Computed values

We ran r²SCAN on Ag1 Sb2 Ti6 [P6̄2m, #189] and found that its cell volume per atom is 18.4 Å^3/atom.
When ordered Lu₂Se₁.₅S₁.₅ [Pmc2₁, #26] is calculated with PET-OMat-S (machine-learned potential), the cell volume per atom is 22.1 Å^3/atom.
We ran PBEsol on ordered Mg₀.₅Zn₀.₅Se₀.₅S₀.₅ [Cc, #9] and found that its cell volume per atom is 22.5 Å^3/atom.
When Ca1 Ni1 Rh1 Si2 [I4̄m2, #119] (under uniaxial strain of +1.2% in the [110] direction) is calculated with HSEsol, the cell volume per atom is 15.4 Å^3/atom.